Calculated properties

Calculations on the reaction HfCl4 → HfCl3* + Cl* (opening one of the surface's Si-O bonds) on SiO2 (amorphous, 4.1 surface F per nm²) (A = 1.45 nm² per cell) with r2SCAN+rVV10 (remark: one patch of a glass that a learned potential made; the slab has a lower form) yield a Hf-O distance at the transition state (a bond that the reaction forms) of 1.98 Å, a Cl-Si distance at the transition state (a bond that the reaction forms) of 2.11 Å, a Hf-Cl distance at the transition state (a bond that the reaction breaks) of 2.73 Å, a O-Si distance at the transition state (a bond that the reaction breaks) of 2.60 Å and a lower bound on the transition state's imaginary frequency of 33 cm-1.

Calculations on the reaction HfCl4 → HfCl3* + Cl* (dissociative adsorption) on pristine Cu2O(111) surface (A = 1.24 nm² per surface cell) with r2SCAN+rVV10 (remark: the reference surface relaxed to a lower form) yield a Hf-O distance at the transition state (a bond that the reaction forms) of 2.02 Å, a Cl-Cu distance at the transition state (a bond that the reaction forms) of 2.11 Å, a Hf-Cl distance at the transition state (a bond that the reaction breaks) of 3.41 Å and a lower bound on the transition state's imaginary frequency of 54 cm-1.

Calculations on the reaction Hf(OiPr)4 → Hf(OiPr)3* + OiPr* (with further changes of bonds; Hf(OiPr)4 = tetraisopropoxohafnium) on clean C54-TiSi2(001) (A = 1.57 nm² per cell) with r2SCAN+rVV10 (remark: other bonds change too; the slab has a lower form) yield a Hf-O distance at the transition state (a bond that the reaction breaks) of 2.87 Å and a lower bound on the transition state's imaginary frequency of 53 cm-1.

With r2SCAN+rVV10, we obtain for the reaction Hf(NMe2)4 → Hf(NMe2)3* + NMe2* (Hf(NMe2)4 = tetrakis(dimethylamido)hafnium) on bare amorphous HfO2 (1.19 nm² cell) (remark: one patch of a glass that a learned potential made; other bonds change too) a Hf-O distance at the transition state (a bond that the reaction forms) of 1.96 Å, a N-Hf distance at the transition state (a bond that the reaction forms) of 2.13 Å, a Hf-N distance at the transition state (a bond that the reaction breaks) of 3.09 Å, a lower bound on the transition state's imaginary frequency of 75 cm-1 and a zero-point correction to the transition-state energy (relative to the separated reactants) of 0.13 eV.

With r2SCAN+rVV10, we obtain for the reaction Hf(OtBu)4 → Hf(OtBu)3* + OtBu* (Hf(OtBu)4 = tetrakis(tert-butoxo)hafnium) on clean W(110) surface (A = 1.48 nm² per cell) (remark: crowded by its periodic images) a Hf-O distance at the transition state (a bond that the reaction breaks) of 3.37 Å and a lower bound on the transition state's imaginary frequency of 122 cm-1.

Calculations on the reaction Hf(NMe2)4 → Hf(NMe2)3* + NMe2* (Hf(NMe2)4 = tetrakis(dimethylamido)hafnium) on amorphous TiO2 with 4.1 OH/nm² (A = 1.46 nm² per cell) with r2SCAN+rVV10 (remark: one patch of a glass that a learned potential made) yield a Hf-O distance at the transition state (a bond that the reaction forms) of 2.06 Å, a N-Ti distance at the transition state (a bond that the reaction forms) of 1.98 Å, a Hf-N distance at the transition state (a bond that the reaction breaks) of 3.12 Å and a lower bound on the transition state's imaginary frequency of 44 cm-1.

Calculations on the reaction Hf(NEtMe)4 → Hf(NEtMe)3* + NEtMe* (dissociative adsorption) on clean alpha-Al2O3 (0001) (A = 1.37 nm² per surface cell) with r2SCAN+rVV10 (remark: the saddle may be that of another motion) yield a Hf-O distance at the transition state (a bond that the reaction forms) of 2.29 Å, a N-Al distance at the transition state (a bond that the reaction forms) of 1.83 Å, a Hf-N distance at the transition state (a bond that the reaction breaks) of 3.19 Å and a lower bound on the transition state's imaginary frequency of 38 cm-1.

With r2SCAN+rVV10, we obtain for the reaction Hf(OtBu)4 → Hf(OtBu)3* + OtBu* (Hf(OtBu)4 = tetrakis(tert-butoxo)hafnium) on amorphous WO3 with 4.1 OH per nm² (a model of tungsten's native oxide) (1.46 nm² cell) (remark: one patch of a glass that a learned potential made) a Hf-O distance at the transition state (a bond that the reaction forms) of 2.02 Å, a O-W distance at the transition state (a bond that the reaction forms) of 1.93 Å, a Hf-O distance at the transition state (a bond that the reaction breaks) of 2.72 Å and a lower bound on the transition state's imaginary frequency of 29 cm-1.